Q: What does r2SCAN+rVV10 give for the band of the O-H stretch of OH bonded to La and Si (one mode per cell) at the reacting site after the step La-O-H* + HfCl4 → La-O-HfCl3* + HCl (earlier: LaCp3 binds at O-H and loses Cp as CpH, then H2O replaces the grafted group's Cp with OH, releasing CpH (twice)) on hydroxylated α-cristobalite SiO2(101) (single silanols, 4.9 OH/nm²) (lateral cell size 1.6 nm²) (remark: the product may have lower forms)?
A: The avg. bond length (stretching bonds) is 0.964 Å and the Cartesian interatomic force constant along the bond is 49.1 eV/Å².